compound & space group & system & theory & result \\
\hline
Sc$_{6}$CoNi & Pmmm & ε_[010] = +2.4%, uniaxial & BEEF-vdW & magnetic moment per atom 0.01 μ_B/atom \\
dhcp Al & - & under biaxial strain of +2.25% in the (0001) plane, other dimensions fixed & LDA & DOS near E$_{F}$ (about ±0.2 eV) 0.404 states/eV per atom; Fermi-surface average of v$_{F}$ 12.96 10⁵ m/s; E$_{strained}$ − E$_{unstrained}$ 9.854 meV per atom; average in-plane stress (tensile positive) 3.953 GPa \\